First-principles data

TbCdSn (P63/mmc) was studied in Meep, on r2SCAN, where its extinction ratio of the wire grid at 365 nm equals 34.3 dB and its wire-grid polarizer transmittance at 365 nm equals 65 %. Sc₃Si₂ (P4/mbm) was studied in r²SCAN, where its volumetric mass density equals 3.27 g/cm^3, its E_compound − E_competing phases equals 54 meV atom⁻¹, its cohesive energy (E_coh) equals 5.05 eV per atom and its electronic density of states at the Fermi level N(E_F) equals 0.75 per eV per atom. A (041) slab of YGeTe₄ (Cmc2₁) was studied in r2SCAN+rVV10, where its surface energy per unit area equals 0.23 J/m2. Within r2SCAN+D4, LaZrPt (P4/nmm) is found to have a formation enthalpy of -0.89 eV per atom. The (100) surface of Sr7Pb3N2 (Pmna) was studied in r²SCAN, where its surface energy per unit area equals 0.72 J/m2. Ba₈Nb₇O₂₄ (P-3m1) was studied in r2SCAN, from the Fermi surface, where its average plasma frequency ω_p equals 2.01 eV. TlCuPSe₃ (P2₁/c) was studied in r2SCAN+rVV10, where its bulk modulus B equals 29 GPa. A (110) slab of Sr₂Au₃As (Fmmm) was studied in r²SCAN, where its surface energy per unit area equals 0.63 J/m2. Th3P4-type Nd₃S₄ was studied in r²SCAN, where its fraction of the positive contribution to thermal expansion canceled by modes with negative Grüneisen parameters at 300 K (r2SCAN) equals 0.00 % and its α_V/3 at 300 K (r2SCAN, full QHA) equals 30.6 ppm/K. In experiments on Nd3S4 (I-43d), the linear thermal expansion coefficient is 14.5 10⁻⁶/K. Within r2SCAN+rVV10, TeSe₂ (P-3m1) is found to have a net magnetization of 0.00 μB per atom. Within r²SCAN, HgGa4As4Se (Cm) is found to have a volumetric mass density of 5.96 g/cm^3, an E_compound − E_competing phases of 11 meV atom⁻¹ and a cohesive energy (E_coh) of 3.00 eV per atom. Within r²SCAN, a (011) slab of γ-Y₂Si₂O₇ is found to have a surface energy per unit area of 1.29 J/m2.